Simulation summary

We ran r2SCAN-D4//ωB97X-D3(BJ) on the gas-phase ion-pair formation e⁻ + Ga(NH3) → Ga⁻ + NH3⁺ + e⁻ (remark: not checked against measurements; an atom's spin-orbit lowering may be too small) and found that its reaction threshold energy from thermochemistry at 0 K is 9.94 eV.

When the complexation reaction [WOF3(H2O)2] + HF ⇌ [WF4(OH)(H2O)] + H2O in aqueous medium is calculated with ωB97M-V/SMD//B3LYP-D4 with no outer waters (remark: not checked against measurements, and ωB97M-V/SMD's mean absolute error on binding constants is 8.1 log units), the decadic logarithm of Keq at 25 °C is -2.3 and the standard reaction free energy ΔG° at 25 °C is 12.9 kJ/mol.

We ran transition-state theory on rev-vdW-DF2//r2SCAN+rVV10 on the reaction O-[C4H12NSi]* + WCl5 → O-WCl4* + [C4H12NSi]Cl at a full inhibitor layer of bis(dimethylamino)dimethylsilane (bound by SiMe2(NMe2)2 + H* → SiC4H12N* + C2H7N; 1.8 per nm²) on amorphous Al2O3 with 7.2 OH per nm² (1.11 nm² cell, gas at 10 Pa) (remark: not checked against measurements; from a constrained structure, not a true saddle; one patch of a glass that a learned potential made; the slab has a lower form; the true top may be higher; with estimated vibrations) and found that its log10 of the net rate per site in s⁻¹ at 250 °C, ignoring competing reactions is 0.6, its log10 of the net rate per site in s⁻¹ at 400 °C, ignoring competing reactions is 0.2 and its log10 of the net rate per site in s⁻¹ at 550 °C, ignoring competing reactions is 0.0.

We ran transition-state theory on HSE06-D3(BJ)//r2SCAN+rVV10 on the reaction O-H* + HfCp(NMe2)3 → O-Hf(C5H5)(NMe2)2* + HNMe2 (HfCp(NMe2)3 = (cyclopentadienyl)tris(dimethylamido)hafnium) on hydroxylated monoclinic ZrO2(-111) with 4.5 bridging OH nm⁻² (cell footprint 1.33 nm², gas pressure set to 10 Pa) (remark: r2SCAN+rVV10 missed its lab check on sticking probabilities; a lower, reacted state exists) and found that its log10 kr (reverse reaction, kr in s⁻¹) at 250 °C is -13.9 and its lg of the reactive collision probability at the surface at 250 °C is 0.0.

We ran HSE06+D3(BJ)//r2SCAN+rVV10 on a Ni cluster of 4 atoms on the Si(111) surface, each top Si site bearing a single CH3 (most stable cluster geometry obtained, surface reaction not included) (remark: the same calculation in r2SCAN+rVV10 missed its lab check; may include a change of the surface itself; an atom lies within the surface; the flat form isn't level) and found that its per-atom atomisation energy of the adsorbed cluster into gas-phase atoms, leaving the clean slab is 3.03 eV and its energy required to break up into separate 2- and 2-atom clusters on the surface is 2.30 eV.

We ran optB88-vdW//rev-vdW-DF2 on a (110)-oriented surface of Mo5 Si3 in I4/mcm (outer planes as cut: Mo2/Si/Mo2/Mo2Si2 at depths of 0.0/0.1/1.0/2.4 Å, axes: 9.7 × 9.7 × 4.9 Å) (remark: not checked against measurements) and found that its surface energy γ (at mid-range chemical potentials) is 2.85 J/m^2.

When a C atom (in C2H6Al; bonded to 3 H and Al, and to Hf of the surface) of reacted AlMe3 (split into C2H6Al (on Hf and O) and CH3 (on Hf)) on bare m-HfO2(001) surface (adsorbed at an areal density of 0.95/nm²) is calculated with PBEsol ΔSCF on r2SCAN+rVV10 geometries (remark: its lab check passed, but had no case like this; the surface is metastable, as it has a lower form; other products may be lower), the C 1s XPS peak position on a binding-energy scale zeroed at the adsorbate-free surface's vacuum level and calibrated with one measured line is 289.19 eV.

When the third intermediate in the aqueous cleavage of the Ge-N bond of Ge(OH)3-NHGeH3 (a cluster model of germanium oxynitride) by OH⁻ (3 further explicit waters, etchant at 1 mol/L, associative path; at this point: adduct) is calculated with ωB97M-V/SMD//B3LYP-D4, the WBI(Ge–N_leaving) is 0.40, the intrinsic atomic orbital (IAO) charge on the Ge center is 1.64 e and the IAO partial charge of the leaving nitrogen atom is -0.86 e.

When the point defect Pd_Si in ordered Ge0.25Si0.75 in P-4m2 (at the 1c lattice site of an ordered alloy, surrounded by 4 silicon atoms averaging 2.36 Å from the site) is calculated with r2SCAN with HSE06 band edges (remark: this method missed its lab check), the minimum stable charge state is -1 e.

When the gas-phase oxidative addition IrCp(CO) + NH3 → IrH(NH2)Cp(CO) is calculated with transition-state theory with Eckart tunneling on r2SCAN-D4//ωB97X-D3(BJ) (remark: the same calculation in ωB97M-V missed its lab check on rates; needs a change of spin, so may be far slower; overstated, as the saddle lies below the reactants; may be far slower at low pressure; strong spin-orbit coupling is left out), the log10 k (k in cm³ molecule⁻¹ s⁻¹, 100 °C, singlet path, high-pressure limit) is -9.3, the log10 k (k in cm³ molecule⁻¹ s⁻¹, 200 °C, singlet path, high-pressure limit) is -9.4, the log10 k (k in cm³ molecule⁻¹ s⁻¹, 300 °C, singlet path, high-pressure limit) is -9.8 and the log10 k (k in cm³ molecule⁻¹ s⁻¹, 400 °C, singlet path, high-pressure limit) is -10.3.

When Hf-substituted In2O3 (Ia-3, 6.25% of the In sublattice, dopant concentration 1.9×10²¹ cm⁻³) (periodic supercell, dopant charge state q = 0, site next to 6 O, undoped r2SCAN cell parameters, site point group 2, SOC not included) is calculated with HSE06 on r2SCAN geometries (remark: this method missed its lab check; another form is close in energy, and other methods may prefer it), the Burstein–Moss shift ΔEBM (undoped host, rigid bands, same electron concentration) is 1.735 eV, the m*e,opt of the undoped host in the RBA at matched carrier density is 0.440 m0 and the unscreened plasma energy of the undoped host in the rigid-band approximation at the same electron concentration is 2.45 eV.

We ran optB88-vdW//rev-vdW-DF2 on CH3C(CH2)CH3 adsorbed on N/Ti-terminated TiN(100) (remark: the same calculation in rev-vdW-DF2 missed its lab check on binding energies) and found that its Gibbs free energy change on adsorption (harmonic) at 200 °C and 10 Pa is 0.46 eV, its Gibbs free energy change on adsorption (harmonic) at 300 °C and 10 Pa is 0.70 eV and its Gibbs free energy change on adsorption (harmonic) at 400 °C and 10 Pa is 0.93 eV.